Simulation summary

Formula & Symmetry & System & Functional & Remark & E$_{surf}$ [J/m2] \\
\hline
delta-TiN(001) & - & film thickness 6.4 Å & GGA-PBE & - & 1.22 \\
Co2 Cu1 Pt1(110) & Pmmm, no. 47 & film thickness 4.2 Å & PET-OMat-S (machine-learned potential) & - & 1.64 \\
Cl2 I1 Tl3(11$\bar{2}$0) & P$\bar{6}$m2, no. 187 & film thickness 6.9 Å & DFT-LDA & doubtful: it includes the strain energy of another functional's geometry & 0.20 \\
Si1 Ti1(010) & Cmmm, no. 65 & film thickness 10.3 Å & DFT-LDA & doubtful: it includes the strain energy of another functional's geometry & 1.54 \\